Task: estimate the DFT-r2SCAN result for monoclinic Zr4Ir3Pt in Pm.
Answer: nearest-neighbour bond length d(Zr–Ir) 2.63 angstrom and nearest-neighbour bond length d(Zr–Pt) 2.72 angstrom